| formula | space group | case | lab value | theory | result |
|---|---|---|---|---|---|
| CuMn2Al3 | P4/mmm, No. 123 | - | - | DFT-PBEsol | D_calc 5.532 g cm⁻³; nearest-neighbor distance averaged over all atoms 2.556 angstrom; a 2.771 angstrom; unit-cell parameter c 9.941 angstrom; mean Cu-site bond distance (CN = 8) 2.579 angstrom |
| Sn6H12N3OP | R3m, No. 160 | - | - | HSE06+D3 | D_calc 3.395 g cm⁻³; nearest-neighbor distance averaged over all atoms 1.732 angstrom; a 12.32 angstrom; unit-cell parameter c 9.075 angstrom; mean Sn-site bond distance (CN = 2) 1.708 angstrom |
| RaCaScNbO6 | F-43m, No. 216 | - | - | DFT-HSE06 | D_calc 6.101 g cm⁻³; nearest-neighbor distance averaged over all atoms 2.174 angstrom; a 8.165 angstrom; mean Nb-site bond distance (CN = 6) 1.980 angstrom |
| Pb2CrWO6 | Fm-3m | - | - | DFT-r2SCAN | D_calc 10.03 g cm⁻³; nearest-neighbor distance averaged over all atoms 2.133 angstrom; a 7.907 angstrom; mean Cr-site bond distance (CN = 6) 1.990 angstrom |
| Ba2Bi2O5 | Ima2, No. 46 | - | - | DFT-r2SCAN | D_calc 7.232 g cm⁻³; nearest-neighbor distance averaged over all atoms 2.228 angstrom; a 16.06 angstrom; length of lattice vector b 6.573 angstrom; unit-cell parameter c 6.721 angstrom; average distance from the Bi site to its first coordination shell 2.370 angstrom |
| Nb2Pt2Se5Te3 | P3m1, No. 156 | - | - | rVV10 | D_calc 7.590 g cm⁻³; nearest-neighbor distance averaged over all atoms 2.676 angstrom; a 3.774 angstrom; unit-cell parameter c 24.01 angstrom; mean Nb-site bond distance (CN = 6) 2.767 angstrom |
| LuVPO | Pmma | - | - | DFT-r2SCAN | D_calc 6.684 g cm⁻³; nearest-neighbor distance averaged over all atoms 2.233 angstrom; a 5.587 angstrom; length of lattice vector b 4.069 angstrom; unit-cell parameter c 5.965 angstrom; mean P-site bond distance (CN = 7) 2.794 angstrom |
| tetragonal LiYO2 | - | - | a = 4.44, c = 10.35 Å (tetragonal, α-LiFeO2 type, X-ray diffraction); LiYO2 (phase not stated): density 4.12 g/cm³ | DFT-r2SCAN | D_calc 4.172 g cm⁻³; nearest-neighbor distance averaged over all atoms 2.232 angstrom; a 4.427 angstrom; unit-cell parameter c 10.38 angstrom; mean Y-site bond distance (CN = 6) 2.258 angstrom |
| RbCaSbCl6 | P312, No. 149 | - | - | DFT-HSE06 | D_calc 2.444 g cm⁻³; nearest-neighbor distance averaged over all atoms 2.747 angstrom; a 7.086 angstrom; unit-cell parameter c 7.187 angstrom; mean Rb-site bond distance (CN = 6) 3.354 angstrom |
| BaLuCuNiO5 | P4mm, No. 99 | - | - | DFT-r2SCAN | D_calc 7.928 g cm⁻³; nearest-neighbor distance averaged over all atoms 2.057 angstrom; a 3.822 angstrom; unit-cell parameter c 7.376 angstrom; mean Ni-site bond distance (CN = 5) 1.930 angstrom |
| K2CdSiS4 | I-42m | - | - | DFT-PBEsol | D_calc 2.628 g cm⁻³; nearest-neighbor distance averaged over all atoms 2.413 angstrom; a 5.523 angstrom; unit-cell parameter c 14.38 angstrom; mean K-site bond distance (CN = 4) 3.015 angstrom |
| Sr3RuS6 | R-3c, No. 167 | - | - | DFT-r2SCAN | D_calc 4.094 g cm⁻³; nearest-neighbor distance averaged over all atoms 2.550 angstrom; a 11.62 angstrom; unit-cell parameter c 11.58 angstrom; average distance from the S site to its first coordination shell 2.390 angstrom |
| MgAg2C2O6 | P-3, No. 147 | - | - | r2SCAN+rVV10 | D_calc 4.683 g cm⁻³; nearest-neighbor distance averaged over all atoms 1.550 angstrom; a 5.062 angstrom; unit-cell parameter c 5.753 angstrom; mean Mg-site bond distance (CN = 6) 2.075 angstrom |
| Cd2HgZn2Te5 | I-4m2, No. 119 | - | - | DFT-PBEsol | D_calc 6.263 g cm⁻³; nearest-neighbor distance averaged over all atoms 2.711 angstrom; a 4.465 angstrom; mean Cd-site bond distance (CN = 4) 2.798 angstrom |
| HfAlCN | P3m1, No. 156 | - | - | DFT-r2SCAN | D_calc 8.690 g cm⁻³; nearest-neighbor distance averaged over all atoms 2.168 angstrom; a 3.078 angstrom; unit-cell parameter c 10.78 angstrom; mean Al-site bond distance (CN = 6) 2.172 angstrom |
| TiNbAs | P4/nmm, No. 129 | - | - | DFT-r2SCAN | D_calc 7.252 g cm⁻³; nearest-neighbor distance averaged over all atoms 2.737 angstrom; a 3.409 angstrom; unit-cell parameter c 8.502 angstrom; mean As-site bond distance (CN = 10) 2.798 angstrom |
| TaWMoCo5 | Amm2, No. 38 | - | - | DFT-PBEsol | D_calc 12.88 g cm⁻³; nearest-neighbor distance averaged over all atoms 2.494 angstrom; a 4.185 angstrom; length of lattice vector b 5.190 angstrom; unit-cell parameter c 8.972 angstrom; mean Ta-site bond distance (CN = 12) 2.605 angstrom |
| Fe2Co4AlSi | P4/nmm, No. 129 | - | - | DFT-r2SCAN | D_calc 7.502 g cm⁻³; nearest-neighbor distance averaged over all atoms 2.421 angstrom; a 3.975 angstrom; unit-cell parameter c 11.28 angstrom; mean Si-site bond distance (CN = 8) 2.416 angstrom |
| Y2MnS4 | Fd-3m, No. 227 | under uniaxial strain of +2% in the [001] direction | unstrained Y2MnS4 (orthorhombic, Cmcm): density 3.975 g/cm³ (X-ray density) | DFT-PBEsol | D_calc 3.657 g cm⁻³; nearest-neighbor distance averaged over all atoms 2.497 angstrom; shortest S nearest-neighbour distance 2.412 angstrom; longest S–neighbour distance in the first coordination sphere 2.724 angstrom; average Poisson strain -0.734 % |
| W3ReS7Te | P3m1 | - | - | r2SCAN+D3(BJ) | D_calc 8.004 g cm⁻³; nearest-neighbor distance averaged over all atoms 2.430 angstrom; a 3.234 angstrom; unit-cell parameter c 24.95 angstrom; mean Re-site bond distance (CN = 6) 2.380 angstrom |
| Ni2Fe2Co3 | R3m | - | - | DFT-PBEsol | D_calc 9.094 g cm⁻³; nearest-neighbor distance averaged over all atoms 2.452 angstrom; a 2.463 angstrom; unit-cell parameter c 42.32 angstrom; mean Ni-site bond distance (CN = 12) 2.465 angstrom |
| Ti3Ag2Al | P4/mmm | - | - | DFT-r2SCAN | D_calc 6.472 g cm⁻³; nearest-neighbor distance averaged over all atoms 2.819 angstrom; a 2.838 angstrom; unit-cell parameter c 12.30 angstrom; mean Ag-site bond distance (CN = 12) 2.883 angstrom |
| Ba2SrRuO6 | Fm-3m | - | - | DFT-r2SCAN | D_calc 5.930 g cm⁻³; nearest-neighbor distance averaged over all atoms 2.181 angstrom; a 8.557 angstrom; mean Ru-site bond distance (CN = 6) 1.911 angstrom |
| PbMg2SeTe2 | Cm, No. 8 | - | - | DFT-r2SCAN | D_calc 4.701 g cm⁻³; nearest-neighbor distance averaged over all atoms 2.721 angstrom; a 15.38 angstrom; length of lattice vector b 4.457 angstrom; unit-cell parameter c 6.482 angstrom; cell angle beta (conventional cell) 110.3 deg |
| Pd2Ni | P-3m1 | - | - | DFT-r2SCAN | D_calc 10.84 g cm⁻³; nearest-neighbor distance averaged over all atoms 2.582 angstrom; a 2.732 angstrom; unit-cell parameter c 6.435 angstrom; mean Pd-site bond distance (CN = 12) 2.718 angstrom |
| YCrGa5 | P4/mmm, No. 123 | opposite spins on successive (110) layers | - | DFT-PBEsol | D_calc 6.576 g cm⁻³; nearest-neighbor distance averaged over all atoms 2.641 angstrom |
| In3AlN2P2 | Cm, No. 8 | - | - | DFT-r2SCAN | D_calc 5.121 g cm⁻³; nearest-neighbor distance averaged over all atoms 2.191 angstrom; a 13.98 angstrom; length of lattice vector b 3.675 angstrom; unit-cell parameter c 6.534 angstrom; cell angle beta (conventional cell) 117.0 deg |
| MoFe3B4 | P-1, No. 2 | - | - | DFT-r2SCAN | D_calc 7.091 g cm⁻³; nearest-neighbor distance averaged over all atoms 1.980 angstrom; a 5.171 angstrom; length of lattice vector b 5.184 angstrom; unit-cell parameter c 6.406 angstrom |
| Sr2ZnN2O8 | C2/m | - | - | DFT-HSE06 | D_calc 3.854 g cm⁻³; nearest-neighbor distance averaged over all atoms 1.599 angstrom; a 11.50 angstrom; length of lattice vector b 4.857 angstrom; unit-cell parameter c 6.289 angstrom; cell angle beta (conventional cell) 103.3 deg |
| SnNbPt2Se8 | P2/m, No. 10 | - | - | r2SCAN+rVV10 | D_calc 7.266 g cm⁻³; nearest-neighbor distance averaged over all atoms 2.551 angstrom; a 6.425 angstrom; length of lattice vector b 3.702 angstrom; unit-cell parameter c 11.85 angstrom; cell angle beta (conventional cell) 90.33 deg |
| Zr4B3C | Pm-3m, No. 221 | - | - | DFT-r2SCAN | D_calc 5.933 g cm⁻³; nearest-neighbor distance averaged over all atoms 2.428 angstrom; a 4.857 angstrom; mean Zr-site bond distance (CN = 6) 2.428 angstrom |
| P4Te3 | R-3m | - | - | DFT-r2SCAN | D_calc 5.130 g cm⁻³; nearest-neighbor distance averaged over all atoms 2.645 angstrom; a 3.800 angstrom; unit-cell parameter c 39.35 angstrom; average distance from the P site to its first coordination shell 2.661 angstrom |